Simulation summary

- Mn2AlSi (I4/mmm), (100) surface, 7.5 Å film: r2SCAN meta-GGA magnetic moment per atom 1.50 Bohr magnetons per atom